Relaxed structures from a DFT study of interstitial F at the perfect screw dislocation in GaAs (F-43m)

They can include metastable forms and reference structures, such as a clean host or a free molecule. Learned potentials proposed many of the starting structures, and made any amorphous part.

The defect in the dipole's cell (As288FGa288, charge +1), relaxed in r2SCAN:
577
Lattice="21.2493 -19.6576 2.0034 20.655 19.6576 -2.0062 0 0 16.0337" pbc="T T T"
Ga 30.11 10.237 -0.976
As 27.777 9.47 -0.76
Ga 13.837 6.889 -0.676
As 13.843 9.343 -0.745
As 25.473 6.177 -0.563
Ga 16.156 10.177 -0.596
Ga 23.124 10.257 -0.568
As 16.156 12.632 -0.561
Ga 25.429 13.556 -0.594
As 18.507 6.124 -0.503
Ga 20.82 6.959 -0.485
As 20.812 9.414 -0.528
As 23.114 12.714 -0.507
Ga 18.465 13.472 -0.473
Ga 18.528 3.674 -0.361
As 18.443 15.926 -0.326
Ga 20.742 16.782 -0.296
Ga 40.74 0.401 0.023
As 20.666 19.231 -0.032
Ga 5.786 0.483 0.112
Ga 30.043 0.565 0.262
As 25.717 -3.663 0.386
Ga 14.11 -2.955 0.38
As 5.688 2.923 0.385
Ga 36.002 3.613 0.425
Ga 28.039 -2.835 0.494
As 33.695 2.739 0.592
Ga 8.002 3.695 0.621
As 11.844 -3.882 0.691
As 8.009 6.161 0.735
As 30.409 -6.949 0.838
Ga 11.809 -6.297 0.771
Ga 31.334 7 0.897
As 10.337 9.4 0.984
As 31.311 9.445 0.979
As 9.458 -6.967 1.117
Ga 10.329 6.938 1.064
Ga 32.718 -6.149 1.199
As 28.99 6.335 1.212
Ga 12.667 10.172 1.21
As 32.709 -3.661 1.286
As 12.72 2.785 1.33
Ga 29.082 3.941 1.278
Ga 26.616 10.278 1.29
As 15.014 6.092 1.375
Ga 24.303 6.993 1.447
As 17.324 9.377 1.426
As 24.297 9.448 1.42
As 26.614 12.739 1.362
Ga 14.985 13.448 1.429
Ga 7.036 -2.768 1.527
Ga 15.021 3.635 1.521
As 21.992 6.144 1.527
Ga 17.328 6.922 1.477
Ga 19.637 10.213 1.476
As 19.626 12.668 1.526
Ga 21.935 13.511 1.522
As 4.737 -3.642 1.584
Ga 35.044 -2.925 1.581
As 26.808 3.074 1.573
As 10.698 -0.569 1.656
As 19.697 2.852 1.683
Ga 22.002 3.688 1.674
As 21.9 15.963 1.68
As 34.909 -0.48 1.897
Ga 12.928 0.37 1.915
Ga 27.142 0.678 1.878
As 23.812 -0.623 2.004
As 17.456 -0.456 2.021
Ga 2.286 0.438 2.003
Ga 19.732 0.411 1.969
Ga 37.234 0.377 2.001
As 6.952 -0.333 2.096
F 25.222 0.629 2.123
As 20.015 -16.806 2.29
Ga 22.316 -15.953 2.307
As 22.174 -3.67 2.291
Ga 17.551 -2.905 2.277
As 22.288 -13.498 2.445
As 19.918 -6.984 2.446
Ga 22.23 -6.151 2.448
As 15.256 -3.751 2.404
Ga 24.546 -2.963 2.375
As 37.183 2.816 2.383
Ga 4.536 3.73 2.407
Ga 17.637 -12.741 2.49
Ga 24.598 -12.663 2.519
As 17.625 -10.282 2.543
As 24.595 -10.203 2.55
Ga 19.939 -9.445 2.494
Ga 15.279 -6.202 2.54
As 15.322 -13.58 2.587
As 26.916 -6.91 2.612
As 29.286 -3.637 2.616
Ga 10.603 -2.915 2.611
Ga 26.91 -9.368 2.683
As 9.172 3.013 2.722
Ga 32.524 3.652 2.737
Ga 12.984 -9.459 2.757
As 12.971 -7.016 2.773
Ga 29.249 -6.112 2.788
As 32.497 6.115 2.829
Ga 30.133 0.634 2.892
Ga 30.114 10.252 3.039
Ga 9.068 0.608 3.067
As 11.521 6.108 3.137
As 33.922 -7.033 3.198
Ga 8.286 -6.101 3.187
As 30.176 3.038 3.25
Ga 11.519 3.641 3.231
Ga 13.838 6.918 3.337
Ga 27.784 7.015 3.277
As 13.832 9.379 3.268
As 27.782 9.468 3.27
As 8.309 -3.631 3.361
Ga 31.59 -2.917 3.355
As 25.465 6.178 3.446
Ga 16.152 10.189 3.412
Ga 23.121 10.248 3.44
As 16.146 12.645 3.448
Ga 25.425 13.546 3.407
As 18.5 6.111 3.505
Ga 20.814 6.95 3.519
As 20.809 9.405 3.477
As 23.113 12.703 3.498
Ga 18.458 13.48 3.537
As 36.226 -3.755 3.568
Ga 3.543 -2.835 3.648
As 16.206 2.811 3.587
Ga 25.505 3.721 3.57
Ga 38.528 -2.907 3.695
As 23.194 2.841 3.674
Ga 18.515 3.658 3.656
As 18.429 15.936 3.686
Ga 20.73 16.789 3.718
As 38.463 -0.455 3.946
As 28.002 -0.327 3.935
As 3.385 -0.396 3.99
As 20.794 -0.448 4.048
Ga 16.23 0.374 3.971
Ga 40.755 0.402 4
As 20.64 19.237 3.994
As 13.91 -0.484 4.069
Ga 5.65 0.438 4.076
Ga 23.034 0.403 4.081
Ga 33.941 0.376 4.052
As 23.484 -16.772 4.287
Ga 18.838 -15.997 4.326
As 18.709 -3.74 4.298
Ga 20.999 -2.89 4.286
As 31.716 -0.574 4.309
Ga 18.75 -6.191 4.447
As 25.719 -3.66 4.443
Ga 14.065 -2.928 4.391
As 5.709 2.907 4.395
As 18.808 -13.541 4.473
As 25.763 -13.474 4.53
Ga 21.119 -12.698 4.458
As 21.108 -10.239 4.501
Ga 23.421 -9.401 4.536
As 16.446 -7.025 4.53
As 23.411 -6.937 4.48
Ga 28.029 -2.786 4.46
Ga 36.008 3.637 4.455
Ga 14.164 -12.756 4.639
Ga 16.462 -9.478 4.565
Ga 25.737 -6.126 4.581
As 33.707 2.788 4.642
Ga 28.077 -12.657 4.701
As 14.152 -10.306 4.711
As 28.078 -10.205 4.71
As 11.734 -3.663 4.679
Ga 7.996 3.832 4.681
Ga 11.755 -6.147 4.774
As 7.988 6.254 4.759
Ga 30.404 -9.428 4.938
As 30.416 -6.972 4.856
Ga 31.292 6.942 4.899
As 10.34 9.412 4.996
As 31.29 9.4 4.982
As 9.447 -6.944 5.136
Ga 10.333 6.954 5.071
Ga 32.769 -6.301 5.199
As 28.969 6.164 5.234
As 32.813 -3.885 5.28
Ga 28.975 3.702 5.349
Ga 12.666 10.182 5.254
Ga 26.602 10.29 5.298
As 12.714 2.735 5.37
As 15.009 6.074 5.38
As 17.323 9.374 5.429
As 24.291 9.444 5.429
As 26.597 12.74 5.375
Ga 7.056 -2.811 5.501
Ga 15.019 3.61 5.54
As 21.988 6.14 5.527
Ga 17.324 6.917 5.484
Ga 24.295 6.989 5.458
Ga 19.638 10.211 5.481
As 19.631 12.668 5.528
Ga 14.984 13.444 5.452
Ga 21.942 13.515 5.526
As 4.744 -3.659 5.583
Ga 35.084 -2.956 5.59
As 26.653 2.931 5.591
Ga 9.032 0.555 5.671
As 19.701 2.852 5.691
Ga 22.017 3.684 5.66
As 21.913 15.971 5.68
As 35.156 -0.507 5.937
Ga 26.727 0.499 5.852
As 17.431 -0.467 5.992
As 6.826 -0.391 6.026
As 24.42 -0.392 5.978
Ga 2.278 0.437 6.049
Ga 19.686 0.412 6.005
Ga 37.397 0.377 6.02
Ga 12.832 0.329 6.136
As 20.015 -16.809 6.295
Ga 22.315 -15.96 6.31
As 22.196 -3.687 6.313
Ga 17.54 -2.913 6.278
As 15.246 -3.766 6.387
Ga 24.495 -2.831 6.365
As 37.21 2.811 6.388
Ga 4.532 3.729 6.389
As 22.29 -13.505 6.452
Ga 17.641 -12.733 6.504
Ga 24.6 -12.664 6.527
Ga 19.939 -9.44 6.507
As 19.924 -6.984 6.46
Ga 15.27 -6.218 6.536
Ga 22.234 -6.144 6.465
As 15.329 -13.565 6.61
As 17.628 -10.276 6.558
As 24.59 -10.208 6.557
As 26.906 -6.939 6.622
As 29.231 -3.657 6.599
Ga 12.963 -9.483 6.731
Ga 26.911 -9.397 6.688
As 12.954 -7.029 6.721
As 9.167 2.868 6.655
Ga 29.225 -6.119 6.786
Ga 10.601 -3.017 6.826
Ga 32.447 3.645 6.778
As 32.466 6.107 6.845
As 31.654 -0.586 6.9
Ga 30.106 10.232 7.043
As 10.681 -0.592 7.083
As 11.506 6.102 7.14
Ga 8.264 -6.108 7.21
Ga 31.573 -3.012 7.162
Ga 11.474 3.641 7.206
Ga 27.774 7.019 7.247
As 33.916 -7.023 7.27
As 30.133 2.873 7.333
Ga 13.837 6.89 7.342
As 13.843 9.343 7.272
As 27.776 9.464 7.259
As 8.265 -3.652 7.403
Ga 16.157 10.177 7.42
Ga 23.124 10.257 7.448
Ga 25.428 13.556 7.424
As 18.507 6.127 7.514
As 25.466 6.181 7.452
Ga 20.822 6.955 7.527
As 20.813 9.411 7.485
As 16.156 12.632 7.456
As 23.114 12.713 7.509
Ga 18.466 13.471 7.544
As 36.22 -3.761 7.605
Ga 3.56 -2.828 7.648
As 16.234 2.819 7.604
Ga 25.479 3.73 7.603
Ga 38.52 -2.911 7.72
As 23.174 2.884 7.695
Ga 18.532 3.679 7.662
As 18.444 15.925 7.691
Ga 20.743 16.781 7.72
Ga 33.813 0.331 7.853
Ga 23.211 0.437 7.942
As 38.461 -0.463 8.02
As 3.485 -0.384 8.003
As 20.914 -0.42 7.997
As 27.771 -0.392 7.951
Ga 16.387 0.384 7.991
Ga 40.74 0.401 8.042
As 20.668 19.23 7.985
As 14.157 -0.507 8.066
Ga 5.786 0.483 8.129
As 23.477 -16.769 8.3
Ga 18.851 -15.989 8.337
As 18.709 -3.723 8.303
Ga 21.007 -2.869 8.275
Ga 29.984 0.557 8.301
As 25.695 -3.661 8.415
Ga 14.109 -2.957 8.402
As 5.688 2.923 8.402
Ga 35.992 3.609 8.444
As 18.816 -13.537 8.482
As 25.766 -13.472 8.541
Ga 21.124 -12.698 8.465
As 21.11 -10.243 8.509
Ga 23.422 -9.406 8.548
As 16.436 -7.016 8.54
As 23.409 -6.95 8.49
Ga 18.746 -6.179 8.452
Ga 28.008 -2.811 8.491
Ga 16.448 -9.473 8.575
Ga 25.723 -6.118 8.58
As 33.683 2.735 8.615
Ga 8.002 3.695 8.638
Ga 14.139 -12.747 8.651
Ga 28.073 -12.635 8.746
As 14.127 -10.285 8.719
As 28.079 -10.186 8.737
As 11.843 -3.885 8.711
Ga 11.806 -6.3 8.79
As 8.009 6.16 8.752
As 30.406 -6.948 8.859
Ga 31.292 6.956 8.917
Ga 30.411 -9.414 8.95
As 10.336 9.401 9.002
As 31.293 9.413 8.996
As 9.456 -6.971 9.135
Ga 10.328 6.939 9.081
Ga 32.715 -6.147 9.216
As 28.945 6.255 9.229
Ga 12.667 10.173 9.227
As 32.702 -3.661 9.309
As 12.72 2.786 9.348
Ga 28.955 3.836 9.306
Ga 26.616 10.279 9.307
As 15.014 6.094 9.392
As 17.324 9.379 9.443
As 24.297 9.453 9.436
As 26.614 12.739 9.379
Ga 14.984 13.448 9.445
Ga 7.035 -2.768 9.545
Ga 15.023 3.638 9.539
As 21.992 6.152 9.542
Ga 17.328 6.926 9.494
Ga 24.302 6.999 9.464
Ga 19.639 10.21 9.491
As 19.628 12.665 9.542
Ga 21.936 13.51 9.539
As 4.736 -3.642 9.601
Ga 35.037 -2.926 9.599
As 26.666 2.906 9.591
As 10.691 -0.571 9.674
As 19.705 2.852 9.7
Ga 22.007 3.7 9.684
As 21.9 15.963 9.697
As 34.898 -0.481 9.915
Ga 12.917 0.371 9.937
Ga 26.597 0.44 9.905
As 17.487 -0.452 10.044
As 24.331 -0.402 9.995
Ga 2.287 0.438 10.02
Ga 19.779 0.406 9.99
Ga 37.226 0.374 10.019
As 6.949 -0.333 10.114
As 20.016 -16.808 10.309
Ga 22.317 -15.953 10.325
As 22.188 -3.693 10.308
Ga 17.557 -2.903 10.295
Ga 24.488 -2.841 10.35
As 15.26 -3.753 10.422
As 37.178 2.814 10.399
Ga 4.536 3.731 10.425
As 22.289 -13.499 10.462
Ga 17.631 -12.745 10.507
Ga 24.599 -12.663 10.536
Ga 19.933 -9.447 10.51
As 19.918 -6.99 10.461
Ga 22.226 -6.147 10.466
As 15.315 -13.584 10.604
As 17.621 -10.286 10.56
As 24.595 -10.204 10.567
As 26.911 -6.906 10.627
Ga 15.275 -6.207 10.557
As 29.268 -3.626 10.628
Ga 10.601 -2.916 10.629
Ga 26.908 -9.364 10.7
As 9.172 3.013 10.739
Ga 12.967 -9.477 10.774
As 12.966 -7.028 10.79
Ga 29.242 -6.098 10.803
Ga 32.486 3.639 10.75
As 32.482 6.103 10.846
Ga 30.024 0.606 10.915
Ga 9.063 0.609 11.085
Ga 30.113 10.249 11.053
As 33.922 -7.032 11.215
Ga 8.286 -6.101 11.204
Ga 11.519 3.643 11.247
As 11.521 6.109 11.154
As 30.136 3.009 11.26
Ga 27.785 7.013 11.288
As 13.832 9.38 11.284
As 27.784 9.466 11.284
As 8.307 -3.631 11.379
Ga 31.57 -2.912 11.373
Ga 13.838 6.92 11.354
Ga 16.152 10.19 11.429
Ga 25.425 13.548 11.423
As 18.501 6.116 11.521
As 25.47 6.191 11.462
Ga 20.816 6.953 11.537
As 20.81 9.408 11.496
Ga 23.122 10.25 11.458
As 16.146 12.645 11.464
As 23.113 12.705 11.516
As 36.226 -3.755 11.583
As 16.211 2.813 11.602
Ga 25.487 3.74 11.572
Ga 18.459 13.479 11.553
Ga 38.528 -2.908 11.711
Ga 3.543 -2.835 11.665
As 23.186 2.888 11.707
Ga 18.522 3.663 11.666
As 18.43 15.935 11.702
Ga 20.73 16.788 11.734
As 27.901 -0.339 11.886
As 38.465 -0.456 11.959
As 3.384 -0.396 12.008
As 20.946 -0.423 12.015
Ga 16.229 0.374 11.973
Ga 23.223 0.442 11.976
Ga 40.756 0.401 12.015
As 20.64 19.237 12.01
As 13.909 -0.484 12.081
Ga 5.648 0.439 12.094
Ga 33.911 0.371 12.064
As 23.485 -16.772 12.304
Ga 18.835 -15.999 12.343
As 18.728 -3.728 12.311
Ga 21.025 -2.872 12.279
As 31.674 -0.565 12.317
As 25.689 -3.644 12.415
Ga 14.064 -2.927 12.404
As 5.709 2.907 12.412
As 18.807 -13.543 12.489
As 25.763 -13.473 12.547
Ga 21.118 -12.699 12.474
As 21.107 -10.241 12.516
As 16.45 -7.023 12.546
As 23.409 -6.943 12.494
Ga 18.757 -6.182 12.459
Ga 27.99 -2.773 12.464
Ga 35.999 3.636 12.467
Ga 16.459 -9.477 12.581
Ga 23.42 -9.402 12.553
Ga 25.724 -6.105 12.586
As 33.695 2.788 12.648
Ga 14.152 -12.762 12.654
Ga 28.076 -12.656 12.718
As 14.148 -10.311 12.727
As 28.078 -10.203 12.725
As 11.734 -3.665 12.694
Ga 7.996 3.833 12.698
Ga 11.755 -6.149 12.789
As 7.988 6.255 12.775
As 30.414 -6.968 12.868
Ga 31.294 6.944 12.917
Ga 30.403 -9.424 12.954
As 10.34 9.413 13.011
As 31.291 9.403 12.998
Ga 10.333 6.955 13.088
As 9.448 -6.946 13.152
Ga 32.767 -6.299 13.214
As 28.971 6.168 13.249
As 32.811 -3.883 13.291
Ga 12.666 10.183 13.27
Ga 26.604 10.292 13.312
As 12.713 2.736 13.385
Ga 28.977 3.707 13.359
As 15.009 6.075 13.396
As 17.323 9.375 13.446
As 24.294 9.447 13.447
As 26.598 12.742 13.39
Ga 7.056 -2.811 13.518
Ga 17.324 6.917 13.501
Ga 24.301 6.992 13.476
Ga 19.638 10.212 13.499
As 19.631 12.669 13.546
Ga 14.985 13.445 13.468
Ga 21.942 13.515 13.543
As 4.744 -3.658 13.6
Ga 35.082 -2.956 13.604
As 26.656 2.936 13.59
Ga 15.019 3.612 13.552
As 21.99 6.152 13.553
Ga 9.03 0.556 13.688
As 19.706 2.859 13.704
Ga 22.019 3.7 13.693
As 21.912 15.971 13.697
As 35.155 -0.505 13.939
Ga 19.712 0.412 13.923
Ga 26.731 0.507 13.853
As 17.45 -0.465 13.973
As 6.825 -0.391 14.043
As 24.431 -0.391 14
Ga 37.396 0.378 14.029
Ga 12.831 0.33 14.146
Ga 2.278 0.438 14.067
As 20.014 -16.809 14.31
Ga 22.315 -15.96 14.326
As 22.202 -3.685 14.32
Ga 17.542 -2.911 14.28
As 15.248 -3.763 14.4
Ga 24.504 -2.832 14.362
As 37.208 2.812 14.399
Ga 4.532 3.729 14.406
As 22.291 -13.504 14.468
Ga 17.639 -12.733 14.518
Ga 24.6 -12.663 14.545
Ga 19.939 -9.439 14.521
As 19.925 -6.982 14.474
Ga 22.236 -6.143 14.476
As 15.326 -13.565 14.623
As 17.627 -10.276 14.572
As 24.59 -10.206 14.574
As 26.905 -6.932 14.626
Ga 15.272 -6.216 14.55
As 29.228 -3.654 14.604
Ga 12.964 -9.481 14.747
Ga 26.91 -9.391 14.701
As 12.956 -7.028 14.736
As 9.167 2.868 14.671
Ga 29.225 -6.115 14.799
Ga 10.601 -3.016 14.841
Ga 32.468 3.651 14.784
As 31.685 -0.593 14.904
As 32.477 6.116 14.859
As 10.682 -0.591 15.098
Ga 8.265 -6.106 15.224
Ga 31.57 -3.017 15.175
Ga 11.474 3.64 15.222
As 11.506 6.102 15.156
As 33.916 -7.022 15.284
As 30.159 2.891 15.341
Ga 27.782 7.026 15.26
As 8.266 -3.651 15.418
As 36.221 -3.76 15.619
As 16.231 2.819 15.617
Ga 25.518 3.722 15.611
Ga 38.521 -2.91 15.735
Ga 3.56 -2.827 15.665
As 23.193 2.879 15.73
Ga 23.079 0.428 15.849
As 27.831 -0.419 15.918
Ga 33.835 0.334 15.865
As 38.46 -0.462 16.031
As 3.485 -0.384 16.02
As 20.815 -0.436 15.976
Ga 16.398 0.384 15.98
As 14.164 -0.506 16.07
As 23.477 -16.769 16.316
As 18.696 -3.729 16.316
Ga 20.988 -2.881 16.264
Ga 18.85 -15.988 16.351
As 18.816 -13.536 16.496
Ga 21.125 -12.696 16.48
As 21.111 -10.24 16.524
As 23.413 -6.942 16.505
Ga 18.744 -6.184 16.465
As 25.766 -13.472 16.558
Ga 16.451 -9.472 16.59
Ga 23.423 -9.403 16.565
As 16.435 -7.016 16.556
Ga 25.734 -6.124 16.593
Ga 14.146 -12.742 16.665
As 14.131 -10.28 16.735
Ga 28.073 -12.634 16.762
As 28.079 -10.184 16.751
Ga 30.412 -9.415 16.966
